Computed values

reaction Mo(Cp)* → Mo(cyclo[CCHCHCHCH])* + H* on Mo(110) by r2SCAN+rVV10//rev-vdW-DF2 (remark: the same calculation in rev-vdW-DF2 missed its lab check; the barrier may be too low, as DFT didn't follow the whole path) => activation barrier from the adsorbed reactant 0.75 eV
monoclinic HfO2 [P21/c], Sn on Hf's site, net spin 1 μB at charge -1 and 0 μB at charge -2 by DD-r2SCAN (remark: one charge is never the lowest (negative U)) => mass-weighted displacement ΔQ between the charge states (-1/-2) 2.09 amu^½ Å, largest displacement of an atom between the charge states (-1/-2) 0.19 Å
Pt⁻ formation from gaseous Pt(OAc) by electron attachment with loss of neutral OAc by r2SCAN-D4//ωB97X-D3(BJ) (remark: not checked against measurements) => thermochemical threshold energy at 0 K 0.83 eV
gaseous AlH3(SMe2), name: (dimethyl sulfide)trihydridoaluminium by B2GP-PLYP-D3(BJ)//ωB97X-D3(BJ) (remark: not checked against measurements) => vertical ionization energy 9.93 eV, adiabatic ionization energy 8.76 eV, adiabatic electron affinity (the anion is in loosely held pieces) 0.42 eV, anion vertical detachment energy (the anion is in loosely held pieces) 3.85 eV
Ni(111) with an adatom, added Ni atom (originally bonded to 3 Ni) carrying 1 PF3, 1.30 nm² cell by r2SCAN+rVV10 (remark: a state may be metastable) => Bader charge of the Ni atom 0.07 e, total Bader charge of the ligands -0.04 e, outward displacement of the Ni atom 0.03 Å, length of the Ni atom's shortest bond to the surface 2.29 Å, number of the Ni atom's remaining bonds to the surface 3
amorphous oxide with a metal composition of In:Ga:Zn = 2:1:1, O atom (bonded to 1 In, 1 Ga and 1 Zn; 3.99 Å from the defect) at interstitial H (charge +1; as a hydroxyl; nearest metals In at 2.6 Å, Ga at 2.6 Å, In at 2.6 Å, Ga at 2.6 Å and In at 2.9 Å) by r2SCAN (remark: such values missed their lab check; a learned potential made the glass; includes a lasting rearrangement of the glass; the sign means little, as η is near 1) => quadrupole coupling C_Q of ¹⁷O -5.17 MHz, field-gradient asymmetry η 1
GaN(0001), with three Cl for every four top Ga atoms, etch step *GaCl2 + *N + HF(g) + H2O(g) → *GaCl2-F + *N-H + H2O(g) (HF splitting its H-F bond over GaCl2 and N, with H2O as the proton's relay), simulation cell with a 1.05 nm² cross-section parallel to the surface by RPBE//r2SCAN+rVV10 (remark: not checked against measurements; a higher saddle may lie on the way; other bonds change too; the polar slab has an unscreened field; the product isn't quite the equation's; the saddle covers only a later part of the step; the saddle covers only part of the step) => reverse barrier (from the adsorbed products) 1.38 eV
amorphous Si3N4 with 4.3 NH2 and 4.3 NH per nm², carrying the product of N-H* + Mo(NMe2)4 → N-Mo(NMe2)3* + HNMe2, reaction Mo(NMe2)3* + H2 → MoH(NMe2)2* + HNMe2, 1.16 nm² supercell, gas pressure 10 Pa by transition-state theory on optB88-vdW//r2SCAN+rVV10 (remark: not checked against measurements; a structure isn't fully relaxed; its edge-sharing tetrahedra may be unusually reactive; one patch of a glass that a learned potential made; the reference surface relaxed to a lower form; the slab has a lower form) => log10 of the reverse rate constant in s⁻¹ (250 °C) 10.0
H_i in a-In-Ga-Zn-O (In:Ga:Zn = 4:2:3), sample average by DD-PBE0 (remark: a learned potential made the glass; not checked against measurements) => transition level below conduction band (+1/-1, between each charge's most stable site, counting only the hydride at -1) -0.59 eV
amorphous InGaZnO4 bearing 6.9 OH groups per square nanometer, surface O atom (bonded to Zn and Ga, and to Ti of the adsorbate; 0.6 Å below the adsorbate-free surface's top heavy atom) beside the adsorbed product of the step O-H* + Ti(NMe2)4 → O-Ti(NMe2)3* + HNMe2, at a coverage of 0.86/nm² by r2SCAN on r2SCAN+rVV10 geometries (remark: one small patch, and a learned potential made the glass; the surface is metastable, as it has a lower form; the product may have lower forms) => Bader charge of O (ground state) -1.27 e, Bader charge of O (with the core hole, counting its charge) -0.79 e
unsupported (100) nanosheet of 8 cation layers taken from cubic rock-salt MgO (Fm-3m), (2×2) surface cell of 35 Å², 2 H2O adsorbed per side by LDA on r2SCAN+rVV10 geometries (remark: not checked against measurements; sensitive to the arrangement of H) => magnitude of the difference between its faces' vacuum levels 0.01 eV
Cu(100), with half a layer of Cl in fourfold hollows (c(2×2)), H2 adsorbed, 1.01 nm² supercell, gas pressure 10 Pa by transition-state theory on rev-vdW-DF2//r2SCAN+rVV10 (remark: not checked against measurements) => log10 of the equilibrium fractional coverage by the intact molecule, ignoring reactions (250 °C) -6.7
m-Hf0.5Zr0.5O2 (100) slab in vacuum (P21/c, 8 cation layers), bare, with alternating planes of hafnium and zirconium by r2SCAN+rVV10 (remark: not checked against measurements) => mean bond length of O bound to 2 cations (at the surface) 1.97 Å, mean Bader charge of O bound to 2 cations (at the surface) -1.21 e, mean bond length of O bound to 4 cations (at the surface) 2.24 Å, mean Bader charge of O bound to 4 cations (at the surface) -1.38 e
Si0.5Ge0.5(100) (2×1) reconstruction with one Cl on each atom of the dimers, etch step (*Ge)(*GeCl)(*Si)SiCl + Cl2(g) → (*Ge)(*Si)SiCl2 + *GeCl2 (Cl2 breaking the Si-Ge dimer bond), simulation cell with a 1.22 nm² cross-section parallel to the surface by HSE06-D3(BJ)//r2SCAN+rVV10 with a ωB97M-V cluster correction (remark: r2SCAN+rVV10 missed its lab check on barriers; a lower path may exist; one random arrangement of the alloy) => activation barrier (from the adsorbed state) 1.86 eV, transition-state energy (relative to the separated reactants) 1.68 eV, reverse barrier 3.48 eV, overall barrier (largest rise from any state to a later one) 1.86 eV
gaseous IrCl3(NH2)⁻, anion of: amidotrichloroiridium by ωB97M-V//ωB97X-D3(BJ) (remark: a ground state's spin is unsure) => ground-state spin multiplicity 3
polar orthorhombic (Pca21) Hf0.5Zr0.5O2 with Mg on 3.12% of the cation sites and W on 3.12% of the cation sites, zero stress, single Hf15Zr15MgWO64 SQS, single domain, axis 1 ∥ long axis, axis 3 ∥ P (fluorite reference) by HSE06 (remark: not checked against measurements) => elastic constant C44 90 GPa, elastic constant C55 78 GPa, elastic constant C66 119 GPa
an isolated pair of neutral S and Sr atoms, lowest electronic state found, relative to the separate atoms by scalar-relativistic r2SCAN (remark: not checked against measurements) => interaction energy (0.2 Å apart) 11170.3 eV, interaction energy (0.25 Å apart) 6845.5 eV, interaction energy (0.3 Å apart) 4461.7 eV, interaction energy (0.35 Å apart) 3077.9 eV, interaction energy (0.4 Å apart) 2223.1 eV, interaction energy (0.45 Å apart) 1631.5 eV
Pd adatom on a freestanding h-BN monolayer by HSE06 (remark: such values missed their lab check) => transition level above valence band (+1/0) 0.33 eV, transition level relative to the vacuum level (+1/0) -6.24 eV, transition level above valence band (0/-1) 5.20 eV, transition level relative to the vacuum level (0/-1) -1.37 eV
simulation model 2 of a non-crystalline SiO2 layer over non-crystalline InGaZnO4, O atom (bonded to 2 Si at 1.60 to 1.62 Å with an angle of 159°; 2.1 Å from the defect's centre; 2.5 Å into the amorphous SiO2 from the interface) at an O vacancy (charge 0; 0.4 Å into the amorphous SiO2 from the interface) in a stack by HSE06 ΔSCF (remark: atoms' shifts narrowly missed their lab check; one small model of the interface; includes a wider rearrangement of the stack) => core-level O 1s binding-energy shift (relative to the same atom without the defect) -0.76 eV
amorphous SiO2 bearing 4.1 OH groups per square nanometer, Al atom (in C2H6Al; bonded to 2 C, and to 2 O of the surface) of reacted AlMe3 (split into C2H6Al (on O) and CH3 (on Si)), at a coverage of 0.69/nm² by HSE06 ΔSCF on r2SCAN+rVV10 geometries (remark: not checked against measurements; one small patch, and a learned potential made the glass; the surface is metastable, as it has a lower form; other products may be lower) => core-level Al 2p3/2 binding-energy shift (relative to Al bonded to 3 C in gaseous AlMe3) -0.24 eV
a Si dangling bond (backed by two Si and one O) near the interface of SiO2 on Si(001), 1.2 Å into the Si from interface 1, total charge 0, reaction: Si• + H2O → Si-OH + H by HISS (remark: one path at one site in one model; the released atom ends up bonded, not free; an end point may not be fully relaxed; the path dips below its start; not checked against measurements) => energy of the initial state relative to the neutral dangling bond alone and H2O in the gas -0.18 eV
bare Si(100), with buckled dimers (p(2×2)), surface Si atom (bonded to 3 Si, and to C of the adsorbate; 0.5 Å below the adsorbate-free surface's top heavy atom) beside reacted Mo(CO)6 (split into C5MoO5 (on Si) and CO (on Si)), coverage 0.85 per nm² by r2SCAN ΔSCF on r2SCAN+rVV10 geometries (remark: its lab check passed, but had no case like this; other products may be lower) => core-level Si 2p3/2 binding energy (from the vacuum level of the adsorbate-free surface, calibrated to one measured line) 105.27 eV, core-level Si 2p3/2 binding-energy shift (relative to the substrate's own line) 1.03 eV, initial-state part of the Si 2p3/2 shift (relative to the substrate's own line) 0.81 eV, final-state (screening) part of the Si 2p3/2 shift (relative to the substrate's own line) 0.22 eV
β polymorph of Ga2O3 (C2/m) with 9.5×10²⁰ indium atoms per cm³ in place of 2.5% of its gallium atoms, neutral dopant in a periodic supercell, site coordinated by 6 O, undoped r2SCAN lattice parameters, without SOC by LAK on r2SCAN geometries (remark: not checked against measurements) => band velocity relative to the undoped band's (corrected for the array's band folding, conduction band, at the level that one electron per dopant would reach) 1, spectral weight kept by the unfolded band (conduction band, at the level that one electron per dopant would reach) 99 %, share of the band on In (conduction band, at the level that one electron per dopant would reach) 2.0 %, share of the band on the replaced atom before doping (conduction band, at the level that one electron per dopant would reach) 1.3 %
Si at the Σ7 STGB (boundary plane (21-30), tilt axis [0001]) in hcp Ru, substitutional at Ru site, 1.64 solute atoms/nm² by LAK + Landauer transport (remark: the same calculation in r2SCAN missed its lab check on pure metals' clean boundaries; the solute changed the boundary's structure; may not be converged) => specific resistance added to the clean boundary's 0.114 fΩ m², specific resistance 0.692 fΩ m², mean electron reflection probability 50.4 %, Landauer conductance per area 0.7282 ×10¹⁵ S/m²
amorphous Nb2O5, one Ne atom, at one cell's bottleneck, in a ring of 6 Nb and 6 O atoms, centred 2.04 Å from the nearest atom of the undisturbed glass, closest contact Ne to O 2.56 Å by r2SCAN+rVV10 (remark: a learned potential made the glass; bonds of the glass change) => length of the hop over the barrier 6.7 Å, largest net move of an atom of the glass in the hop over the barrier 0.1 Å, barrier of that single hop from its shallower side (at coarser settings) 0.30 eV, barrier of that single hop from its deeper side (at coarser settings) 0.33 eV
W(CO) adsorbed on Si-terminated t-WSi2(112) by RPBE//rev-vdW-DF2 (remark: the same calculation in rev-vdW-DF2 missed its lab check) => formation energy (against W(s), CH4(g), H2O(g) and H2(g)) 2.15 eV
the bcc W(110) / 2 atomic planes of bcc Mo(110) / bcc W(110) junction, listed from the bottom up, strained by up to 0.4%, close-packed rows parallel by PBEsol (remark: the same calculation in r2SCAN missed its lab check; an idealized interface) => work of adhesion (between the Mo and the upper W) 6.74 J/m²
gas-phase dissociative electron attachment e⁻ + Si(CH2Ph)Cl3 → Si(CH2Ph)Cl2 + Cl⁻ by r2SCAN-D4//ωB97X-D3(BJ) (remark: not checked against measurements) => thermochemical threshold energy at 0 K 1.08 eV
corundum (aluminum(III) oxide), magnesium-on-aluminum substitution, charge 0, spin 1/2, about C1 symmetry, nucleus: O with 3 Al at 1.84 to 1.91 Å and 1 Mg at 2.10 Å, 2.68 Å from the atom with the most spin by HSE06 => principal ¹⁷O hyperfine value (smallest in size) 1.94 MHz, principal ¹⁷O hyperfine value (middle in size) 1.98 MHz, principal ¹⁷O hyperfine value (largest in size) -11.9 MHz, core-polarization part of the isotropic ¹⁷O hyperfine coupling 3.56 MHz
Mg substituted at the Ru position in non-crystalline Ru37Ta37N26, averaged over sites by RPBE on r2SCAN geometries (remark: not checked against measurements; a learned potential made the glass; only 1 site gave a value; sites were chosen for an easy hop of the host's atom) => binding energy to a neighbouring Ru vacancy (positive if they attract) 0.08 eV
interstitial H near the interface of amorphous Al2O3 on amorphous InGa3Zn2O8, 1.3 Å into the amorphous InGa3Zn2O8 from interface 2, bonded to 1 O at charge +1, bonded to 1 Ga + 1 In at charge -1 by HSE06 (remark: one site in one model; one charge is only metastable; the glass itself may hold the carrier; not converged with the cell's size; its depth differs with its charge; this method missed its lab check; includes rebonding) => mass-weighted displacement ΔQ between the charge states (+1/-1) 16.5 amu^½ Å
second transition state in the aqueous cleavage of the Si-O bond of Si(OSiH3)(OH)2-OSiH3 (a cluster model of SiO2) by H2O2 (keeping its O-O bond), 3 further explicit waters, etchant at 1 mol/L, associative path; at this point: H transfer by ωB97M-V/SMD//B3LYP-D4 => Si-O Wiberg bond order (bond to the leaving group) 0.43, intrinsic atomic orbital charge on the central Si 1.86 e, intrinsic atomic orbital charge on the leaving O -0.89 e